Simulation summary

- beta-FeNaO2: HSE06+D3 spin moment of Fe 3.72 μB; vs lab value: ordered moment 4.2 μB (β, for Fe, 290 K)